Simulation summary

- HfTiNbPb [P4mm]: PBEsol bulk modulus B0 121 GPa
- AsAuSb [P213]: PET-OMAD-S (machine-learned potential) bulk modulus B0 89 GPa
- F [P21/c]: r2SCAN+D3(BJ) (remark: doubtful: it relaxed to a cell whose proportions differ from the given one's by over 8%) bulk modulus B0 12 GPa
- ScAg2O4 [I41/a]: SevenNet-l3i5 (machine-learned potential) bulk modulus B0 135 GPa
- SrMg2AlGe [I4mm]: PET-MAD-S 1.6 (machine-learned potential) bulk modulus B0 43 GPa
- CdNbPt2 [P4/mmm]: PET-OMAD-S (machine-learned potential) bulk modulus B0 164 GPa
- Ga2STi6 [Fm-3m]: MACE-MPA-0 (machine-learned potential) bulk modulus B0 115 GPa
- Al4Nb2Zr [I4/mmm]: SevenNet-0 (machine-learned potential) bulk modulus B0 124 GPa
- GaSeO [P1]: r2SCAN (remark: doubtful: the k-mesh, or the interpolation on it, may be too coarse) bulk modulus B0 67 GPa
- At2Cl2Cs2Ge [I4/mmm], at the lattice parameters of Cs2SnCl2At2: PBEsol bulk modulus B0 8 GPa
- Bi5Ir2O12 [C2/m]: MACE-MPA-0 (machine-learned potential) bulk modulus B0 103 GPa
- SnTi7 [I4/mmm], at the lattice parameters of V7Sn: HSE06 bulk modulus B0 230 GPa
- MoNi3 [P63/mmc]: r2SCAN bulk modulus B0 251 GPa
- Nb5NiPtTi [Pmm2]: SevenNet-0 (machine-learned potential) bulk modulus B0 183 GPa
- CuPt2Zr [I4/mmm]: EAM (force field) (remark: doubtful: it relaxed to a cell whose proportions differ from the given one's by over 8%) bulk modulus B0 164 GPa
- CuAuInSn2 [P3m1]: LDA bulk modulus B0 72 GPa
- MoN2Ta [Pmma]: PET-OMAD-S (machine-learned potential) bulk modulus B0 327 GPa
- Al2Ge2O7 [C2/m], pressurized to 9 GPa: MACE-MPA-0+D3(BJ) (machine-learned potential) bulk modulus B0 205 GPa
- I6Li2Te [R-3]: HSE06+D3 bulk modulus B0 10 GPa
- CrIr6Ti [P-6m2]: HSE06 bulk modulus B0 358 GPa
- V9S8 [P1]: PET-OMat-S (machine-learned potential) bulk modulus B0 106 GPa
- Hg4SSe3 [C2/m]: MACE-MPA-0 (machine-learned potential) bulk modulus B0 53 GPa
- GaIr7 [Fm-3m]: PET-MAD-S 1.6 (machine-learned potential) bulk modulus B0 271 GPa
- AgCu5 [P-62m]: EAM (force field) bulk modulus B0 116 GPa
- Co4CuTi3 [R-3m]: PET-OMat-S (machine-learned potential) bulk modulus B0 170 GPa
- AgCuFePt [I-4m2]: MACE-MPA-0 (machine-learned potential) bulk modulus B0 159 GPa
- SrO6Br2 [C2/c]: r2SCAN bulk modulus B0 31 GPa
- rock-salt InN [Fm-3m]: PET-OMat-S (machine-learned potential) bulk modulus B0 150 GPa; vs experiment: bulk modulus = 170 GPa (rocksalt)
- AlNTa [P4/nmm]: PBEsol bulk modulus B0 157 GPa
- Ca2GeSe4 [Cmmm]: SevenNet-l3i5 (machine-learned potential) bulk modulus B0 40 GPa
- BaAgSi6 [P4/mmm]: r2SCAN bulk modulus B0 72 GPa
- CGaW2 [P63/mmc]: PBEsol bulk modulus B0 223 GPa